{"formula": "FeMnTi2", "sg": "Fm-3m, no. 225", "xc": "DFT-r2SCAN", "remark": "doubtful", "density of states within about 0.4 eV of the Fermi level [states/eV per atom]": 0.727, "spin polarisation near the Fermi level [%]": -63.13, "largest spin moment on one atom [μB]": 1.041}
{"formula": "SnLa4SbSe2", "sg": "P2/m, no. 10", "case": "neutral Sb-on-Se antisite (site 2 of 2), cell size N_atoms = 32", "xc": "HSEsol", "density of states within about 0.4 eV of the Fermi level [states/eV per atom]": 0.241}
{"formula": "ZnRu5Ta4", "sg": "P4/mmm, no. 123", "xc": "r2SCAN+SOC", "density of states within about 0.4 eV of the Fermi level [states/eV per atom]": 0.805}
{"formula": "Y4Ag", "sg": "I4/m", "xc": "DFT-PBEsol", "density of states within about 0.4 eV of the Fermi level [states/eV per atom]": 1.280}
{"formula": "ZrNiAl-type RuScSi", "case": "Si-site Ga (9-fold site), on 1 of 9 sublattice sites", "xc": "rMS-RPBEl", "density of states within about 0.4 eV of the Fermi level [states/eV per atom]": 0.261}
{"formula": "D019 WCo3", "sg": "P63/mmc", "xc": "DFT (LDA)", "density of states within about 0.4 eV of the Fermi level [states/eV per atom]": 0.903, "spin polarisation near the Fermi level [%]": -4.32, "largest spin moment on one atom [μB]": 0.273}
{"formula": "Sn6Te7S2", "sg": "P1, no. 1", "xc": "rev-vdW-DF2", "density of states within about 0.4 eV of the Fermi level [states/eV per atom]": 0.504, "energy of mixing from Sn2Te3 and Sn2S3 in the R-3m structure [meV/atom]": 21.26}
{"formula": "Tc2NaKCl12", "sg": "R-3m, no. 166", "xc": "DFT-r2SCAN", "density of states within about 0.4 eV of the Fermi level [states/eV per atom]": 0.867}
{"formula": "Au2IrSc", "sg": "P4/mmm, no. 123", "xc": "DFT-HSE06", "density of states within about 0.4 eV of the Fermi level [states/eV per atom]": 0.143}
{"formula": "GaIr7", "sg": "Fm-3m, no. 225", "case": "Ga-site Al, on 1 of 4 sublattice sites", "xc": "DFT-r2SCAN", "density of states within about 0.4 eV of the Fermi level [states/eV per atom]": 0.769}
{"formula": "WHf3O8", "sg": "P2, no. 3", "case": "neutral O vacancy (site 1 of 4), cell size N_atoms = 24", "xc": "r2SCAN+D3(BJ)-ATM", "density of states within about 0.4 eV of the Fermi level [states/eV per atom]": 0.312}
{"formula": "SnRu6Hf5", "sg": "Immm, no. 71", "case": "Hf-site Sc (site 2 of 3), x_Sc = 20%", "xc": "LAK", "density of states within about 0.4 eV of the Fermi level [states/eV per atom]": 0.298}
{"formula": "MoW2Ta3", "sg": "P4/mmm, no. 123", "xc": "WC", "density of states within about 0.4 eV of the Fermi level [states/eV per atom]": 0.764}
{"formula": "Zr5Ge3", "sg": "P63/mcm", "xc": "HISS", "density of states within about 0.4 eV of the Fermi level [states/eV per atom]": 0.367}
{"formula": "L12 TaCo3", "sg": "Pm-3m", "case": "Be substituting for Co, 4.17% Be", "xc": "TM", "density of states within about 0.4 eV of the Fermi level [states/eV per atom]": 0.846}
{"formula": "Bi2SnZr6", "sg": "P31m, no. 157", "case": "neutral Bi-on-Zr antisite (4-fold site), cell size N_atoms = 27", "xc": "DFT (LDA)", "density of states within about 0.4 eV of the Fermi level [states/eV per atom]": 0.691}
{"formula": "A15 niobium-tin", "sg": "Pm-3n, no. 223", "case": "Sn-site Ca, on 1 of 8 sublattice sites", "xc": "HISS", "density of states within about 0.4 eV of the Fermi level [states/eV per atom]": 0.764}
{"formula": "Al3IrHf2", "sg": "R-3m, no. 166", "case": "neutral Hf-on-Ir antisite, cell size N_atoms = 24", "xc": "DFT-PBEsol", "density of states within about 0.4 eV of the Fermi level [states/eV per atom]": 0.742}
{"formula": "Zr3O", "sg": "P6322, no. 182", "xc": "r2SCAN-L", "density of states within about 0.4 eV of the Fermi level [states/eV per atom]": 0.680}
{"formula": "CuPdLaCa", "sg": "Amm2, no. 38", "case": "La-site Y, on 1 of 6 sublattice sites", "xc": "HSE12", "density of states within about 0.4 eV of the Fermi level [states/eV per atom]": 0.507}
{"formula": "hexagonal Sb2Te", "sg": "P-3m1, no. 164", "case": "Sb-site Sc (site 1 of 3), on 1 of 24 sublattice sites", "xc": "r2SCAN+D3(BJ)", "remark": "doubtful", "density of states within about 0.4 eV of the Fermi level [states/eV per atom]": 0.235}
{"formula": "AlNiSc", "sg": "P31m, no. 157", "case": "Al-site Ga, on 1 of 9 sublattice sites", "xc": "HSEsol", "density of states within about 0.4 eV of the Fermi level [states/eV per atom]": 0.514}
{"formula": "MoW2TaSe8", "sg": "P-6m2, no. 187", "xc": "rVV10", "density of states within about 0.4 eV of the Fermi level [states/eV per atom]": 0.235}
{"formula": "Pt5Ba2Si", "sg": "I4mm, no. 107", "case": "Si-site Ga, on 1 of 4 sublattice sites", "xc": "r2SCAN+SOC", "density of states within about 0.4 eV of the Fermi level [states/eV per atom]": 0.389}
{"formula": "tetramanganese nitride", "sg": "Pm-3m, no. 221", "case": "Mn-site Bi (12-fold site), x_Bi = 6.25%", "xc": "OFR2", "remark": "doubtful", "density of states within about 0.4 eV of the Fermi level [states/eV per atom]": 0.828, "spin polarisation near the Fermi level [%]": 18.29, "net spin moment of the cell [μB]": 1.798, "largest spin moment on one atom [μB]": 3.180}
{"formula": "InLaMgSr", "sg": "F-43m, no. 216", "case": "neutral La-on-Mg antisite, cell size N_atoms = 32", "xc": "DFT-r2SCAN", "density of states within about 0.4 eV of the Fermi level [states/eV per atom]": 0.678}
{"formula": "Ni2PdSc", "sg": "P4/mmm, no. 123", "xc": "BLYP", "density of states within about 0.4 eV of the Fermi level [states/eV per atom]": 0.925, "spin polarisation near the Fermi level [%]": -19.90, "largest spin moment on one atom [μB]": 0.180}
{"formula": "ScNi2P2", "sg": "P-3m1", "case": "Nb substituting for Sc, 1 in 6", "xc": "AM05", "density of states within about 0.4 eV of the Fermi level [states/eV per atom]": 0.686}
{"formula": "TaN", "sg": "P-62m", "case": "Ni substituting for Ta (6-fold site), 1 in 18", "xc": "DFT-HSE06", "density of states within about 0.4 eV of the Fermi level [states/eV per atom]": 0.120, "spin polarisation near the Fermi level [%]": 12.64, "net spin moment of the cell [μB]": 1.032, "largest spin moment on one atom [μB]": 1.229}
{"formula": "ZnFe8", "sg": "I4/mmm, no. 139", "xc": "BEEF-vdW", "density of states within about 0.4 eV of the Fermi level [states/eV per atom]": 0.942, "spin polarisation near the Fermi level [%]": -5.69, "largest spin moment on one atom [μB]": 2.262}
{"formula": "Al8Mn5", "sg": "R3m, no. 160", "case": "Mn-site Ti (next to 8 Al and 4 Mn), on 1 of 10 sublattice sites", "xc": "DFT-r2SCAN", "remark": "doubtful", "density of states within about 0.4 eV of the Fermi level [states/eV per atom]": 0.506, "spin polarisation near the Fermi level [%]": -16.13, "net spin moment of the cell [μB]": 25.86, "largest spin moment on one atom [μB]": 3.288}
{"formula": "In2NiTe4", "sg": "I-4, no. 82", "case": "Te-site I, on 1 of 20 sublattice sites", "xc": "optPBE-vdW", "density of states within about 0.4 eV of the Fermi level [states/eV per atom]": 0.676, "spin polarisation near the Fermi level [%]": -29.42, "net spin moment of the cell [μB]": 6.436, "largest spin moment on one atom [μB]": 0.771}